Calculated properties

Within r2SCAN, the (Cu_i + Y_Hf) complex in baddeleyite-type HfO2 (global-minimum configuration found for each charge state) (remark: the supercell may bias an open shell's anisotropy; not checked against measurements) is found to have a linear strain dependence of the formation energy under in-plane biaxial tension on (001), defect charge +1, Fermi level pinned at the valence band edge of -246 meV/% and a formation energy strain slope, uniaxial tension ∥ [100], q = +1, EF − E_VBM = 0 of -113 meV/%.
Within PBEsol ΔSCF on HSE06 geometries, a Si atom (bonded to 3 C at 1.84 to 1.87 Å and 1 O at 1.84 Å; 1.9 Å from the defect's centre; 2.3 Å into the 4H-SiC from the interface) at a C vacancy (charge +2; 2.2 Å into the 4H-SiC from the interface) in a stack of SiO2/4H-SiC(11-20) interface (remark: atoms' shifts narrowly missed their lab check; one small model of the interface; atoms move off their sites; a final state kept from drawing electrons into an empty level; the frozen core made Si's shifts 12% too large in test molecules) is found to have a XPS binding-energy shift of Si 2p from the same atom's defect-free value of 1.67 eV, a Si 2p core-level shift in the initial-state approximation, with respect to the same atom in the absence of the defect of 1.63 eV and a final-state component of the Si 2p CLS vs. the same atom in the defect-free cell of 0.04 eV.
the reaction Al(CH3CH(CH2)CH3)I2* → AlI2* + CH3CH(CH2)CH3* on Al/Cu-terminated θ-CuAl2(101) was studied in RPBE//rev-vdW-DF2, where its forward barrier Ea,fwd, referenced to the adsorbed reactant equals 0.86 eV and its apparent activation barrier, referenced to the gas-phase reactant equals 0.20 eV.
an N vacancy near the interface of pseudomorphic Al0.25Ga0.75N on GaN(0001) (3.5 Å into the Al0.25Ga0.75N from interface 1, the Ga face, (0001), of GaN against Al0.25Ga0.75N, total charge +1, reaction: the N vacancy + H2 → 2 H on its cations) was studied in HSE06 + transition-state theory with a kT/h prefactor (remark: one path at one site in one model; the H2 is bound to the site; not checked against measurements), where its log10 of the ZPE-corrected reverse rate constant in s⁻¹ at 125 °C equals -9.6 and its log10 of the ZPE-corrected reverse rate constant in s⁻¹ at 400 °C equals -0.2.
The etch step F(g) → F (on its neighbour Ge), with none of the surface's bonds parted, though Ge-Ge is stretched to 3.0 Å (the first reaction of F• near the Si-Ge back bond of (*Ge)2(*GeF)SiF) on Si0.5Ge0.5(100)-(2×1), with one F on each dimer atom (near the site: one Ge atom starts bonded to Si at 2.38, Ge at 2.44, Ge at 2.45, Ge at 2.45 Å, 1.22 nm² cell) was studied in r2SCAN+rVV10 (remark: its electronic state is in doubt; one random arrangement of the alloy), where its new Ge–F bond length in the product equals 1.82 Å.
Within r2SCAN, defect complex V_O + 2 H near the heterointerface of an amorphous Al2O3 film on amorphous SiO2 (0.5 Å from interface 1 on the amorphous SiO2 side) (remark: one site in one model; one charge is only metastable; includes a wider rearrangement of the stack; the same calculation in HSE06 missed its lab check) is found to have a thermodynamic charge-state transition energy (0/-1) measured from the valence band top of amorphous Al2O3 of 4.83 eV.
hexagonal AlN (P63mc) with Si substituting for 2.78% of the Al atoms (1.3×10²¹ cm⁻³) (q = 0 dopants in a periodic supercell, undoped-host r2SCAN lattice parameters, site symmetry Cs, scalar-relativistic) was studied in HSE06 on r2SCAN geometries (remark: not checked against measurements; another form is close in energy, and other methods may prefer it), where its spin magnetic moment per dopant atom equals 1 Bohr magnetons, its site-projected magnetic moment of Si equals 0.11 Bohr magnetons and its contribution of Si's neighbours to the magnetic moment equals 0.13 Bohr magnetons.
A neutral Sn atom on In's site in clean In-adatom InN(0001)-(2×2) surface (1.30 nm² supercell) was studied in r2SCAN+rVV10 (remark: this method missed its lab check; the polar slab has an unscreened field), where its E_seg(5→adatom) (negative = favourable) equals -0.43 eV, its segregation energy from the fifth atomic layer to an adatom-bearing site in the top atomic layer (negative if favorable) equals -0.56 eV and its fifth-to-third atomic layer segregation energy ΔE_seg (negative when energetically favored) equals -0.27 eV.
A Fe_Si center in 4H-SiC (Si_h site, net magnetic moment 5 μB when the charge is -1 and 4 μB when it is -2) was studied in HISS, where its configuration coordinate displacement ΔQ for the -1/-2 transition equals 0.49 amu^½ Å and its maximum ionic displacement between the -1 and -2 charge states equals 0.05 Å.
Within ωB97M-V//r2SCAN+rVV10, the ligand transfer F* + HCl → Cl* + HF, which hands Cl to a top La atom (originally bonded to 9 F) on LaF3 (0001) surface (1.33 nm² supercell) (remark: not checked against measurements) is found to have an energy of the most strongly bound state found relative to the separated reactants of -0.97 eV and a reaction energy from the most stable bound state found to the separated products of 0.75 eV.
an unsupported (100) nanosheet comprising 6 cationic layers of orthorhombic Pca21-Hf0.5Zr0.5O2 (polarization along c, Hf and Zr in alternating planes, 1×2 cell, clean surfaces, 2 In substituting for Hf and 1 O vacancy per 51 Å² cell, dopants in the central layers) was studied in r2SCAN+rVV10 (remark: not checked against measurements; the doped film is only metastable), where its mean CN_eff(In) equals 5.55, its mean In bond distance equals 2.150 Å, its mean QTAIM charge of In equals 1.96 e, its minimum In–In separation equals 3.65 Å, its shortest In–V_O distance equals 2.16 Å and its average change in host bond vectors far from the dopant sites equals 0.13 Å.
Na solute in cubic W in No. 223 was studied in r2SCAN (remark: this method missed its lab check on differences between solutes), where its Q_vac (equilibrium, from the most stable site) equals 6.18 eV.
The band of the twist of SiH2 bonded to two O (mixed with the bend of OH bonded to two Zn; one mode per cell) at the reacting site after the step O-H* + O-SiH2(NEt2)* → (O)2SiH2* + HNEt2 (earlier: SiH2(NEt2)2 binds at O-H and loses NEt2 as HNEt2) on OH-terminated amorphous InGaZnO4 (6.9 OH nm⁻²) (1.2 nm² surface cell) was studied in PBEsol (remark: not checked against measurements; one small patch, and a learned potential made the glass; the product may have lower forms), where its surface-normal component of the infrared intensity per cell equals 0.3 km/mol.
3C-SiC (F-43m) with S on 1.56% of the Si sites (7.6×10²⁰ cm⁻³) (periodic array of neutral dopants, at the undoped r2SCAN lattice, site symmetry -43m, no spin-orbit coupling) was studied in TASK on r2SCAN geometries (remark: the same calculation in HSE06 missed its lab check; another form is close in energy, and other methods may prefer it), where its height of the Fermi level above the valence band top equals 2.504 eV, its electron optical effective mass equals 0.372 m_e and its unscreened Drude plasma energy equals 2.37 eV.
A Ca_Al center in α-Al2O3 (charge 0, spin 1/2, about C1 symmetry, nucleus: Al with 6 O at 1.84 to 2.00 Å, 1.87 Å from the atom with the most spin) was studied in DD-PBE0 on HSE06 geometries, where its Voronoi atomic spin population ρ equals -0.002 electrons.
gaseous P(NH2)(NHtBu)2 (name: aminobis(tert-butylamino)phosphine) was studied in binary-encounter-Bethe (BEB) theory on Hartree-Fock orbitals with an ωB97M-V threshold (remark: not checked against measurements), where its kiz (Maxwellian, Te = 2 eV) equals 8.6e-16 m³/s, its kiz (Maxwellian, Te = 3 eV) equals 6.1e-15 m³/s, its kiz (Maxwellian, Te = 5 eV) equals 3.8e-14 m³/s and its kiz (Maxwellian, Te = 10 eV) equals 2e-13 m³/s.